When Au<sub>2</sub>GeO<sub>3</sub> (Cc) is calculated with TASK (remark: doubtful), the hole conductivity effective mass (directional harmonic mean) is 2.381 mₑ.

When HfSn<sub>2</sub>GeO<sub>8</sub> (Cmmm) is calculated with r²SCAN, the lattice constant a is 6.621 Å, the b is 6.647 Å, the c is 6.268 Å, the mass density is 7.423 g/cm3 and the mean nearest-neighbour distance is 1.976 Å.